Simulation summary

1. tetragonal PtCd8 [I4/mmm, No. 139]: r²SCAN ρ_calc 10.08 g/cm^3, mean nearest-neighbor separation 2.970 Å, lattice parameter along the a axis 9.167 Å, length of lattice vector c 4.292 Å, average Cd-site bond length (12 nearest neighbors) 3.057 Å
2. triclinic Au2ClF3 [P-1, No. 2]: rVV10 ρ_calc 7.329 g/cm^3, mean nearest-neighbor separation 2.105 Å, lattice parameter along the a axis 5.967 Å, b-axis lattice constant 6.390 Å, length of lattice vector c 6.506 Å
3. rhombohedral CrBiSe2 [R-3m, No. 166]: r²SCAN ρ_calc 7.026 g/cm^3, mean nearest-neighbor separation 2.616 Å, lattice parameter along the a axis 3.651 Å, length of lattice vector c 25.74 Å, average Se-site bond length (3 nearest neighbors) 2.516 Å
4. cubic MnBiO3 [Pm-3m, No. 221]: r²SCAN ρ_calc 8.921 g/cm^3, mean nearest-neighbor separation 2.097 Å, lattice parameter along the a axis 3.872 Å, average Mn-site bond length (6 nearest neighbors) 1.936 Å [observed: MnBiO3 (perovskite): density 8.43 g/cm³ (from unit-cell volume)]